r²SCAN gives copper at the symmetric [$\bar{1}$11] tilt boundary Σ7 (321) of bcc molybdenum (substituting for Mo, 5.38 solute atoms per nm²) a d$_{min}$(Cu-Mo) of 2.43 Å, a min. Cu-Cu interatomic distance, d$_{min}$ of 2.73 Å, a Bader charge q$_{B}$ of the Cu impurity of -0.54 e and a solute-induced expansion normal to the boundary (relative to the clean boundary) of -0.29 Å.